DFT results

Within r²SCAN on HSE06 geometries, Wᵢ in sapphire (Al₂O₃) (charge +1, spin 1/2, about Ci symmetry, nucleus: Al with 6 O at 1.83 to 1.98 Å, 3.68 Å from the atom with the most spin, mean of 2 alike) (remark: the sign means little, as η is near 1) is found to have an aluminum-27 nuclear quadrupole coupling eQV_zz/h of -2.84 MHz.